monoclinic HfO2 (P21/c, No. 14), gold in an interstitial position (Au_i), total spin moment of 0 μB in the +1 charge state and 1 μB in the 0 charge state
functional: DFT-HSE06
remark: one charge is never the lowest (negative U); the host also self-traps holes; such barriers missed their lab check, and real ones can be far lower
classical capture barrier from the configuration-coordinate curves (hole capture at charge 0): 2.31 eV
Marcus capture barrier (hole capture at charge 0): 1.82 eV

wurtzite GaN (P63mc), vacancy of Ga next to interstitial H, net spin 1 μB at charge -1 and 0 μB at charge -2
functional: HISS
remark: such barriers missed their lab check, and real ones can be far lower
classical capture barrier from the configuration-coordinate curves (electron capture at charge -1): 0.42 eV
Marcus capture barrier (electron capture at charge -1): 0.45 eV
Marcus capture barrier (hole capture at charge -2): 0.72 eV